Compound & Symmetry & Functional & Remark & Excess enthalpy over a mechanical mixture of P3 V6NiP and P3 V6CuP [meV atom⁻¹] \\
\hline
trigonal V18CuNi2P3 & P3 & SevenNet-l3i5 (machine-learned potential) & doubtful: it includes the strain energy of another functional's geometry & 0.232 \\